Relaxed structures from a DFT study of a free-standing (010) film of 6 cation layers cut from polar orthorhombic (Pca21) Hf0.5Zr0.5O2; polar axis c, Hf and Zr in alternate planes, at -3% biaxial strain, bare

They can include metastable forms, forms that only their symmetry keeps from distorting, and reference structures, such as a clean host or a free molecule. Many lattices were held, and may come from another functional. Learned potentials proposed many of the starting structures, and made any amorphous part.

A film (6 Hf, 24 O and 6 Zr atoms), relaxed in r2SCAN+rVV10:
36
Lattice="4.9096 0 0 -0.0183 5.0906 0 0 0 29.3" pbc="T T F"
O 0.091 1.408 7.011
O 2.553 4.166 7.186
Zr 3.825 2.739 7.898
Hf 1.301 0.26 8.166
O 2.372 1.834 8.862
O 0.004 3.979 9.056
O 0.023 1.449 9.631
O 2.283 4.501 9.946
Hf 1.257 2.762 10.576
Zr 3.861 0.233 10.842
O 2.998 2.311 11.457
O 0.315 4.083 11.785
O 0.461 1.533 12.336
O 2.981 0.142 12.687
Zr 3.538 2.112 13.429
Hf 1.064 4.971 13.49
O 2.273 3.529 14.453
O 4.747 3.484 14.47
O 4.758 0.961 14.823
O 2.294 1.02 14.905
Hf 1.05 2.427 15.841
Zr 3.52 4.666 15.887
O 2.885 2.833 16.795
O 0.495 4.155 16.838
O 0.405 1.528 17.576
O 2.971 0.19 17.748
Zr 3.631 2.226 18.54
Hf 1.105 5.049 18.674
O 4.824 3.56 19.431
O 2.197 1.477 19.721
O 4.73 1.074 20.233
O 2.194 4.007 20.304
Hf 0.959 2.597 21.122
Zr 3.354 0.127 21.376
O 4.588 3.809 22.114
O 2.124 1.408 22.289

A film (6 Hf, 24 O and 6 Zr atoms), relaxed in r2SCAN+rVV10:
36
Lattice="4.9096 0 0 -0.0183 5.0906 0 0 0 29.4" pbc="T T F"
O 0.019 1.293 7.004
O 2.492 4.077 7.258
Zr 3.77 2.617 7.924
Hf 1.208 0.162 8.199
O 2.257 1.765 8.842
O 4.814 3.888 9.125
O 4.814 1.37 9.587
O 2.15 4.456 10.061
Hf 1.191 2.64 10.566
Zr 3.813 0.152 10.903
O 2.938 2.107 11.397
O 0.184 3.855 11.949
O 0.413 1.321 12.14
O 2.959 4.933 12.776
Zr 3.796 2.625 13.207
Hf 1.113 5.055 13.547
O 1.966 2.926 13.991
O 4.576 1.307 14.638
O 4.729 3.855 14.779
O 2.004 0.579 15.323
Hf 1.081 2.484 15.832
Zr 3.721 5.085 16.187
O 2.774 3.179 16.665
O 0.185 1.24 17.231
O 0.146 3.799 17.496
O 2.749 0.696 17.946
Zr 3.702 2.509 18.506
Hf 1.088 5.075 18.844
O 2.128 3.352 19.413
O 4.742 1.283 19.791
O 4.744 3.845 20.307
O 2.184 0.9 20.564
Hf 1.119 2.482 21.224
Zr 3.678 0.014 21.481
O 2.397 3.665 22.189
O 4.832 1.343 22.396

A film (6 Hf, 24 O and 6 Zr atoms), relaxed in r2SCAN+rVV10:
36
Lattice="4.9096 0 0 -0.0183 5.0906 0 0 0 29.4" pbc="T T F"
O 4.814 1.19 6.983
O 2.371 3.951 7.169
Zr 3.648 2.524 7.881
Hf 1.114 0.046 8.139
O 2.178 1.62 8.814
O 4.727 3.776 9.054
O 4.741 1.245 9.597
O 2.118 4.248 9.929
Hf 1.083 2.552 10.535
Zr 3.683 0.022 10.859
O 2.699 1.8 11.438
O 0.11 3.824 11.852
O 0.131 1.286 12.2
O 2.696 4.37 12.65
Zr 3.691 2.551 13.2
Hf 1.076 0.017 13.542
O 2.061 1.803 14.106
O 4.661 3.816 14.555
O 4.67 1.27 14.845
O 2.052 4.348 15.294
Hf 1.067 2.563 15.858
Zr 3.7 0.006 16.2
O 2.705 1.825 16.75
O 0.122 3.831 17.2
O 0.119 1.279 17.548
O 2.69 4.345 17.962
Zr 3.674 2.567 18.541
Hf 1.092 0.007 18.865
O 2.127 1.703 19.471
O 4.732 3.79 19.803
O 4.736 1.231 20.346
O 2.169 4.166 20.587
Hf 1.105 2.591 21.261
Zr 3.639 5.069 21.519
O 2.38 1.406 22.231
O 4.805 3.735 22.417
